{"compound": "hydroxylated m-ZrO2(-111) surface (4.5 bridging OH/nm²)", "system": "reaction Ru(tmm)(CO)3 → Ru(tmm)(CO)2* + CO (Ru(tmm)(CO)3 = tricarbonyl(trimethylenemethane)ruthenium) at a full inhibitor layer of aniline (bound by aniline + OH* → C6H6N* + H2O; 2.3 per nm²), 1.33 nm² cell, gas at 10 Pa", "method": "transition-state theory on rev-vdW-DF2//r2SCAN+rVV10", "remark": "not checked against measurements; with estimated vibrations", "lg(k/s⁻¹) for the reaction starting from the adsorbed state, 250 °C": -8.3}
{"compound": "amorphous In-Ga-Zn oxide (In:Ga:Zn = 2:1:1)", "system": "O atom (bonded to 3 In and 1 Ga; 2.73 Å from the defect) at an O vacancy (charge 0; the missing O was bonded to 1 In and 2 Ga; nearest metals Ga at 1.6 Å, Ga at 1.6 Å, In at 2.1 Å, Zn at 3.2 Å and In at 3.2 Å)", "method": "LAK on r2SCAN geometries", "remark": "such values missed their lab check; a learned potential made the glass", "nuclear quadrupole coupling constant C_Q of ¹⁷O [MHz]": -3.11}
{"compound": "inward diffusive transport of hydrogen at the stepped (321)-oriented Mo surface", "system": "1.8 H atoms/nm², from its most stable site up to 2.15 Å deep to that 2.15 to 4.3 Å deep", "method": "BEEF-vdW on rescaled rev-vdW-DF2 geometries", "ZPE-uncorrected overall barrier [eV]": 0.21}
{"compound": "OH-terminated amorphous SiO2 (4.1 OH nm⁻²)", "system": "band of the bend of OH bonded to Si (mixed with the Si-O stretch of OH bonded to Si; motion of the slab's own bonds; the 4th highest in wavenumber of 4 such; one mode per cell) at the reacting site before the step O-H* + SiMe3(NMe2) → O-SiMe2(NMe2)* + CH4, 1.5 nm² cell", "method": "r2SCAN+rVV10", "remark": "not checked against measurements; one small patch, and a learned potential made the glass; less sure, as it couples to atoms that were held", "integrated IR absorption intensity per cell, polarised along the surface normal [km/mol]": 14}
{"compound": "ion-pair process [ZnBr2]2(g) + e⁻ → ZnBr2⁺(g) + ZnBr2⁻(g) + e⁻", "method": "r2SCAN-D4//ωB97X-D3(BJ)", "remark": "not checked against measurements", "0 K thermochemical threshold energy [eV]": 9.99}
{"compound": "amorphous MoO3 with 4.1 OH per nm² (a model of molybdenum's native oxide)", "system": "reaction C6H11O* + H* → C6H12O at a full inhibitor layer of 3-hexyne (bound by hexyne + H* → C6H11*; 2.7 per nm²), 1.46 nm² cell", "method": "transition-state theory on optB88-vdW//r2SCAN+rVV10", "remark": "r2SCAN+rVV10 missed its lab check on layers' densities and losses; one patch of a glass that a learned potential made; the reference surface relaxed to a lower form", "kB T² d ln k_fwd/dT at 250 °C [eV]": 1.17, "log10 of the first-order rate constant of the forward reaction in s⁻¹ at 250 °C": 1.7, "log10(k_−1/s⁻¹) for the reverse step at 250 °C": 9.6, "kB T² d ln k_des/dT for the gaseous product at 250 °C [eV]": 1.96, "log10 of the first-order rate constant for desorption of the gaseous product in s⁻¹ at 250 °C": -0.1}
{"compound": "As1 Pd1 Se1", "space_group": "#198", "system": "r2SCAN structure", "method": "r2SCAN + spin-orbit coupling + Boltzmann transport with a constant relaxation time", "remark": "the same calculation in r2SCAN missed its lab check on Hall coefficients for a constant mean free path; the mean Hall coefficient's sign depends on the scattering that is assumed", "ordinary Hall coefficient R0 in the weak-field limit at 295 K (negative for electron-like carriers) [×10⁻¹⁰ m³/C]": -3.04}
{"compound": "vacant O site near the interface of (001)-oriented monoclinic ZrO2 on amorphous SiO2", "system": "0.2 Å into the monoclinic ZrO2 from interface 1, total charge +1, reaction: H in the O vacancy → the vacancy + H on a nearby anion", "method": "r2SCAN + harmonic transition-state theory", "remark": "one path at one site in one model; a route with other bond changes is lower; only H's modes are counted; no tunnelling; not checked against measurements", "forward H/D kinetic isotope effect at 125 °C": 2.2, "forward H/D kinetic isotope effect at 400 °C": 1.7, "kH/kD for the reverse reaction at 125 °C": 4.0, "kH/kD for the reverse reaction at 400 °C": 2.5}